According to rev-vdW-DF2//r2SCAN+rVV10, the etch step (*O)2Si(OH)2 + H2O(g) + H2O(g) → (*O)Si(OH)3 + *OH + H2O(g) (H2O breaking the Si-O back bond, with a second H2O as the proton's relay; once the site has reacted with 1 H2O) on α-cristobalite SiO2(101) with 4.9 NH2 per nm² (1.63 nm² cell) (remark: not checked against measurements; a better way to the gas may need less; the surface is metastable, as it has a lower form) has a desorption energy E_des of the volatile product of 0.72 eV.